DFT results

HSE06@PBE gives Ag4FCl3 (P4/mmm) a calculated band gap of 2.05 eV.
r2SCAN gives Pt6AgIn (P4/mmm) a lattice constant a of 4.007 Å, a lattice constant c of 7.950 Å, a density of 18.12 g/cm³, a mean distance to the nearest neighbour of 2.820 Å, a shortest distance from Ag to its first shell of neighbours of 2.817 Å and a longest distance from Ag to its first shell of neighbours of 2.834 Å.
PET-OMat-S (machine-learned potential) gives Nb5P6 (P63/mcm) a shear modulus (Hill average) of 54.35 GPa, a Young's modulus (Hill average) of 140.9 GPa, an elastic constant C11 of 172.5 GPa, an elastic constant C12 of 79.36 GPa, an elastic constant C13 of 92.16 GPa and an elastic constant C33 of 168.2 GPa.
PBEsol gives ordered Ge1.5Sn1.5N4 (R-3m) (-2% isotropic strain within the (11-20) plane) a hole mass (harmonic mean over directions) of 0.683 m_e, an energy relative to the unstrained cell of 13.77 meV/atom and a mean in-plane stress, positive in tension of -9.479 GPa.
PBE predicts that PtPdSi (F-43m) (uniaxial strain ε = -3% along [001]) has a calculated band gap of 0.00 eV.
AM05 predicts that Ga6AlP3As4 (R3m) (ε = +3% along [11-20], all other strain components zero) has a calculated band gap of 0.78 eV.
LDA predicts that GaAlAsSb (R3m) (uniaxial strain ε = -1% along [0001]) has an energy relative to the unstrained cell of 0.979 meV/atom and a uniaxial stress, positive in tension of -1.126 GPa.
PBEsol predicts that K2InGaSe4 (I-42m) has a hole mass (harmonic mean over directions) of 0.771 m_e, a shear modulus (Hill average) of 14.64 GPa, a Young's modulus (Hill average) of 36.68 GPa, an elastic constant C11 of 42.32 GPa and an elastic constant C12 of 13.15 GPa.
r2SCAN gives NaLiCu2Se2 (Immm) a hole mass (harmonic mean over directions) of 1.047 m_e.
LDA gives InAgO (Cmme) a density of states within about 0.4 eV of the Fermi level of 0.134 states/eV per atom.
PBEsol gives Si6GeSn5 (P3m1) (remark: without LO-TO splitting) a top optical phonon of 450 cm-1.
r2SCAN+rVV10 predicts that BaTi2HfO6 (P4/mmm) has a density of states within about 0.2 eV of the Fermi level of 0.455 states/eV per atom.
PBE+D3(BJ) predicts that Mg2Zn2STe3 (Pm) (-0.8% biaxial strain in the (001) plane) has a mean electron mass of 0.13 m_e.
PBE gives PbTi2ZrO6 (R32) an energy of formation of -2.50 eV/atom.
LAK gives MoFe2Al (I4/mmm) (remark: doubtful: it relaxed to a cell whose proportions differ from the given one's by over 8%) a volume of 14.0 Å³/atom.
PET-OMat-S (machine-learned potential) gives Zr2InTe3 (P-3m1) a volume of 28.9 Å³/atom.